Calculated properties

As substituting for Si at the Σ5 (001) twist grain boundary in diamond-cubic Si, charge +1, one solute atom per 1.48 nm² by HSE06 (remark: not checked against measurements; no finite-size charge correction) -> segregation energy from a substitutional site in bulk Si (negative if bound) (most stable site) -0.26 eV